DFT results

The (Cl_C + Al_Si) complex in 4H-carborundum (energetically preferred configuration in each charge state) was studied in DD-r²SCAN (remark: not checked against measurements), where its relaxation volume (charge +1, Fermi level at the valence band top) equals 13.7 Å³, its relaxation volume (charge +1, Fermi level at the conduction band bottom) equals 14.2 Å³, its slope of the formation energy with tensile biaxial strain in the (001) plane (charge +1, Fermi level at the valence band top) equals -453 meV/%, its slope of the formation energy with tensile strain under uniaxial stress along [100] (charge +1, Fermi level at the valence band top, minimum over orientations) equals -188 meV/% and its slope of the formation energy with tensile strain under uniaxial stress along [100] (charge +1, Fermi level at the valence band top, maximum over orientations) equals -166 meV/%.